Calculated properties

| Compound | Space group | Case | Method | Calculated Eg [eV] |
|---|---|---|---|---|
| AlCo2Mo | P4/mmm | (110)-oriented surface, slab thickness = 9.5 Å | HISS | 0.00 |
| SnCuSb2 | I-42d | - | r2SCAN+SOC | 0.00 |
| ordered Hf0.5Ti0.5S2 | C2/m | 2D form, 4 layers thick | HSE06+D3 | 1.17 |
| HgFeO | C2/m | (100)-oriented surface, slab thickness = 4.3 Å | PBEsol+SOC | 0.00 |